Al2Si2O7 (space group P21/c) by HSE06 -> calculated energy gap 7.09 eV
ZnHg6Te7 (space group R3m) by BEEF-vdW -> calculated energy gap 0.00 eV
Cu₂CdGeSe₂Te₂ (space group P1, No. 1) by AM05 -> calculated energy gap 0.00 eV
CuPt₄Ni₃ (space group I4/mmm, No. 139) by GGA-PBEsol -> calculated energy gap 0.00 eV
C2H2N2O (space group Pnma), at 4 GPa by B1WC -> calculated energy gap 5.03 eV
SiH₄ (space group C2/c, No. 15) by r2SCAN0 -> calculated energy gap 8.59 eV
18R-ZnS (space group R3m, No. 160) by GGA-PBEsol -> calculated energy gap 2.11 eV [measured: ZnS (β, F-43m): band gap 3.54 eV (300 K)]
AgAu₅Ga₂Bi₂ (space group P3m1, No. 156) by GGA-PBEsol -> calculated energy gap 0.00 eV